UBa$_2$Na$_2$O$_2$S$_4$ in P$\bar{1}$, S-on-O antisite (SO), under the most favorable growth conditions for the defect by r2SCAN with HSE06 band edges -> formation energy with Fermi level at valence band top (charge +2) 0.17 eV, formation energy with Fermi level at valence band top (charge +1) 0.65 eV, formation energy with Fermi level at valence band top (charge 0) 1.16 eV
Ba4Hf3O10 in I4/mmm, Ba on Hf's site, site 4e at 0 0 0.14, in the growth that favours it most by r2SCAN with HSE06 band edges (remark: further charges may be stable) -> formation energy with Fermi level at valence band top (charge 0) 4.15 eV, formation energy with Fermi level at valence band top (charge -1) 6.19 eV, formation energy with Fermi level at valence band top (charge -2) 7.87 eV
NaLiB2N2H10 in P-1, S on N's site, site 2i at 0.11 0.76 0.14, in equilibrium with the phases into which the crystal would decompose by r2SCAN with HSE06 band edges -> formation energy with Fermi level at valence band top (charge +1) -0.30 eV
ZnBaO$_2$ in P3$_1$21, La atom occupying a Ba lattice site (LaBa), under the most favorable growth conditions for the defect by r2SCAN with HSE06 band edges (remark: further charges may be stable) -> formation energy with Fermi level at valence band top (charge +1) -2.15 eV, formation energy with Fermi level at valence band top (charge 0) 1.75 eV, formation energy with Fermi level at valence band top (charge -1) 5.93 eV
cuspidine (Ca$_4$Si$_2$O$_7$F$_2$), O self-interstitial (O$_{\mathrm{i}}$), under the most favorable growth conditions for the defect by r2SCAN with HSE06 band edges -> formation energy with Fermi level at valence band top (charge +2) 0.80 eV
ErKO$_2$ in R$\bar{3}$m, Cl atom occupying an O lattice site (ClO), under the most favorable growth conditions for the defect by r2SCAN with HSE06 band edges (remark: further charges may be stable) -> formation energy with Fermi level at valence band top (charge +1) -1.24 eV
Ti$_2$O$_9$P$_2$ in P$\bar{1}$, missing O atom (VO), 2i site, fractional coordinates 0.13, 0.78, 0.98, growth regime where this defect forms most readily by r2SCAN with HSE06 band edges -> formation energy with Fermi level at valence band top (charge +2) -4.61 eV, formation energy with Fermi level at valence band top (charge +1) -1.44 eV
Ba2Mg3F10 in C2/m, interstitial F, in the growth that favours it most by r2SCAN with HSE06 band edges -> formation energy with Fermi level at valence band top (charge +1) 0.70 eV
LiVO2(TeO3) in P212121, Si on V's site, in the growth that favours it most by r2SCAN with HSE06 band edges -> formation energy with Fermi level at valence band top (charge 0) 2.04 eV, formation energy with Fermi level at valence band top (charge -1) 3.62 eV
MoMg$_3$N$_4$ in Pmn2$_1$, Nb atom occupying a Mo lattice site (NbMo), host decomposition products as atomic reservoirs by r2SCAN with HSE06 band edges -> formation energy with Fermi level at valence band top (charge 0) 2.14 eV, formation energy with Fermi level at valence band top (charge -1) 3.04 eV
Rh2O3(II)-type In$_2$O$_3$, N atom occupying an O lattice site (NO), 8d (0.15, 0.39, 0.4), at the defect's most favourable chemical potentials by r2SCAN with HSE06 band edges -> formation energy with Fermi level at valence band top (charge 0) 2.92 eV, formation energy with Fermi level at valence band top (charge -1) 5.03 eV
thortveitite-type Lu$_2$Si$_2$O$_7$, N atom occupying an O lattice site (NO), 2c site at fractional coordinates (0, 0, 0.5), growth optimized for forming this defect by r2SCAN with HSE06 band edges -> formation energy with Fermi level at valence band top (charge +1) 0.89 eV
Sr3O(CO4) in I4/mcm, S on O's site, site 16l at 0.12 0.62 0.33, in the growth that favours it most by r2SCAN with HSE06 band edges -> formation energy with Fermi level at valence band top (charge +1) 0.84 eV
Li5ReO6 in C2/m, V on Li's site, site 4g at 0 0.32 0, in the growth that favours it most by r2SCAN with HSE06 band edges (remark: further charges may be stable) -> formation energy with Fermi level at valence band top (charge +2) -5.00 eV, formation energy with Fermi level at valence band top (charge +1) -2.06 eV, formation energy with Fermi level at valence band top (charge 0) 1.48 eV
Si2ON2 in Cmc21, S on O's site, in the growth that favours it most by r2SCAN with HSE06 band edges -> formation energy with Fermi level at valence band top (charge +2) 0.60 eV, formation energy with Fermi level at valence band top (charge +1) -0.21 eV, formation energy with Fermi level at valence band top (charge 0) 0.62 eV
VYO$_4$ in I4$_1$/amd, Si atom occupying a vanadium lattice site (Si$_{\mathrm{V}}$), under the most favorable growth conditions for the defect by r2SCAN with HSE06 band edges (remark: further charges may be stable) -> formation energy with Fermi level at valence band top (charge 0) 1.44 eV, formation energy with Fermi level at valence band top (charge -1) 3.00 eV
Ruddlesden–Popper Sn$_2$Ba$_3$O$_7$, Cl atom occupying an O lattice site (ClO), 4e site, x = 0, y = 0, z = 0.31, in the growth limit that most favours the defect by r2SCAN with HSE06 band edges (remark: further charges may be stable) -> formation energy with Fermi level at valence band top (charge +1) -1.26 eV, formation energy with Fermi level at valence band top (charge 0) 2.26 eV
ULi$_4$O$_5$ in I4/m, Nb atom occupying a U lattice site (NbU), under the most favorable growth conditions for the defect by r2SCAN with HSE06 band edges -> formation energy with Fermi level at valence band top (charge 0) 1.48 eV, formation energy with Fermi level at valence band top (charge -1) 2.62 eV
TaAgO$_3$ in R$\bar{3}$c, W atom occupying a Ta lattice site (WTa), host decomposition products as atomic reservoirs by r2SCAN with HSE06 band edges (remark: further charges may be stable) -> formation energy with Fermi level at valence band top (charge +1) -1.24 eV, formation energy with Fermi level at valence band top (charge 0) 1.76 eV, formation energy with Fermi level at valence band top (charge -1) 5.10 eV, formation energy with Fermi level at valence band top (charge -2) 8.30 eV
sillimanite (Al2SiO5) in Pnma, Co on Al's site, site 4a at 0 0 0, in the growth that favours it most by r2SCAN with HSE06 band edges -> formation energy with Fermi level at valence band top (charge +2) -0.52 eV, formation energy with Fermi level at valence band top (charge +1) -0.65 eV, formation energy with Fermi level at valence band top (charge 0) 0.66 eV
RbLaW2O8 in C2/m, W vacancy, site 4i at 0.3 0 0.07, in the growth that favours it most by r2SCAN with HSE06 band edges -> formation energy with Fermi level at valence band top (charge -6) 26.40 eV
BaZn$_2$As$_2$O$_8$ in P2$_1$/c, La atom occupying a Ba lattice site (LaBa), under the most favorable growth conditions for the defect by r2SCAN with HSE06 band edges -> formation energy with Fermi level at valence band top (charge +1) -2.15 eV, formation energy with Fermi level at valence band top (charge -1) 5.96 eV
Ba$_2$Si$_3$O$_8$ in P2$_1$, La atom occupying a Ba lattice site (LaBa), Wyckoff 2a (0.08, 0, 0.11), at the chemical potential limit that most favors the defect by r2SCAN with HSE06 band edges (remark: further charges may be stable) -> formation energy with Fermi level at valence band top (charge +1) -3.60 eV
α-V$_2$Mg$_2$O$_7$, O self-interstitial (O$_{\mathrm{i}}$), under the most favorable growth conditions for the defect by r2SCAN with HSE06 band edges -> formation energy with Fermi level at valence band top (charge +2) -0.96 eV